First-principles data

Crystal & Symmetry & Theory & Remark & Result \\
\hline
HfNbLiCuSn$_{4}$ & Pmm2, No. 25 & PET-OMat-S (machine-learned potential) & - & bulk modulus 89 GPa \\
YFeGa & P4/nmm, No. 129 & HSE06 & doubtful: a missing or small moment may come from starting with too little spin, or none & density of states within about 0.2 eV of the Fermi level 0.320 states/eV per atom \\
MnGaAl$_{3}$ & Imma, No. 74 & PBEsol & - & longest distance from Al to its first shell of neighbours 3.107 Å \\
Hg2SeTe & P-4m2 & SevenNet-l3i5+D3(BJ) (machine-learned potential) & - & volume 32.4 Å³/atom \\
Sn$_{3}$SiS$_{4}$Se$_{4}$ & P2/m, No. 10 & r2SCAN+D3(BJ) & - & volume 23.7 Å³/atom \\
Ti$_{8}$Sn & I4/mmm, No. 139 & SOGGA & doubtful: it includes the strain energy of another functional's geometry & formation energy -0.14 eV/atom \\
Mn$_{6}$Al$_{2}$BC & R$\bar{3}$m, No. 166 & PBEsol+DMFT & - & largest lasting moment of a d shell in the paramagnet 2.339 μB; largest instantaneous moment of a d shell 2.869 μB \\
Fe$_{3}$Co$_{3}$Pt$_{2}$ & P4mm, No. 99 & PBEsol & - & formation energy -0.05 eV/atom \\